DFT results

With r²SCAN, we obtain for a monoclinic Ag8In2Mg(001) slab [C2/m, monoclinic] (12.6-Å-thick slab) an average nearest-neighbor distance of 2.859 Å, a slab thickness d between the centres of the outermost atoms of 11.71 Å and a minimum distance between any two atoms of 2.752 Å.
Calculations on a 2D sheet of InS2SiTe with HSE06 yield a conduction-band effective mass of 0.52 m₀.
With HSE06, we obtain for a neutral Si vacancy (site 4 of 6) in SnSi6 [C2/m] (42-atom cell) (remark: doubtful) a total spin moment per cell of 0.000 μ_B.
Calculations on monoclinic Ag2CuIn4 [C2/m, monoclinic] with r²SCAN yield an E_f of -0.03 eV per atom.
With HISS+SOC, we obtain for Ir2CuAl4 [R-3m] a calculated band gap of 0.00 eV.
Calculations on tetragonal europium dicarbide [I4/mmm, tetragonal] with r²SCAN yield a DOS within ~0.4 eV of EF of 1.890 states/eV per atom, a spin polarization ratio near the Fermi energy of 94.43 % and a largest single-site spin moment (m_max) of 6.639 μ_B.
With rMS-RPBEl, we obtain for a Cd atom occupying a Ga lattice site in hexagonal C2GaSiTi4 [P-6m2, hexagonal] (1 out of 4) a DOS within ~0.4 eV of EF of 0.379 states/eV per atom.
With HSE12s, we obtain for a rhombohedral CNb2Sb(11-20) slab [R-3m, rhombohedral] (9.8-Å-thick slab) a calculated band gap of 0.00 eV.
With rVV10, we obtain for a 2D sheet of trigonal Ca2I6Pb [P-31m, trigonal] (2L) an ionization potential of 6.47 eV.
With r2SCAN+rVV10, we obtain for a sheet of 2H-WTe2 [P63/mmc] (4 layers) an average nearest-neighbor distance of 2.726 Å, a geometric thickness (center to center of the outermost atoms) of 24.96 Å and a mean interlayer distance of 7.119 Å.
With SOGGA, we obtain for Pd substituting for Ni in MoNiAl10 [R-3] (1 in 4) a DOS within ~0.4 eV of EF of 0.500 states/eV per atom.
Calculations on a Br atom occupying an I lattice site (5-fold site) in orthorhombic caesium calcium iodide [Cmcm, orthorhombic] (1 out of 18) with HSE06 yield a calculated widest gap in the density of states around EF of 4.628 eV and a calculated ε(lowest unoccupied) − ε(highest occupied) of 4.628 eV.
Calculations on the (010) surface of Cu2GeS3 [Imm2] (16.5 Å film) with HSE06 yield an ionization potential of 5.30 eV.
With HISS, we obtain for a (10-10)-oriented film of AlAs2Zr6 (~13 Å thick, indexed on the ordered crystal's axes, outermost Zr replaced by Hf) a DOS within ~0.2 eV of EF of 0.533 states/eV per atom.
Calculations on an orthorhombic HfNbO8Ti2(010) slab [Cmmm, orthorhombic] (10.0-Å-thick slab) with HSE06 yield a largest single-site spin moment (m_max) of 0.678 μ_B.
Calculations on orthorhombic Al3As4Ga2Sb [Imm2, orthorhombic] with PET-MAD-S 1.6 (machine-learned potential) yield a compression modulus of 64 GPa.